DFT results

We ran r²SCAN + one-dimensional multiphonon theory with HSE06 coupling on Mg on Si's site next to interstitial C in 4H-SiC (P63mc) (on the quasi-cubic site of Si, net spin 1 μB at charge +1 and 0 μB at charge 0, in a metastable form at charge +1) (remark: one charge would lose its carrier to a band; such values missed their lab check badly, and real capture can be far faster) and found that its σ_p (direct multiphonon, 300 K, q = 0) is 3.7e-15 cm².